Simulation summary

| compound | case | method | remark | electron binding energy of occupied level 7, numbered downward from the highest with degenerate levels taken together [eV] | electron binding energy of occupied level 8, numbered downward from the highest with degenerate levels taken together [eV] | electron binding energy of occupied level 9, numbered downward from the highest with degenerate levels taken together [eV] | electron binding energy of occupied level 10, numbered downward from the highest with degenerate levels taken together [eV] | electron binding energy of occupied level 11, numbered downward from the highest with degenerate levels taken together [eV] | electron binding energy of occupied level 12, numbered downward from the highest with degenerate levels taken together [eV] |
|---|---|---|---|---|---|---|---|---|---|
| gaseous Ge(OMe)3 | name: trimethoxogermanium | G0W0@ωB97X-D3(BJ)//ωB97X-D3(BJ) | not checked against measurements | 11.7 | 12.4 | 12.8 | 14.9 | 14.9 | 14.9 |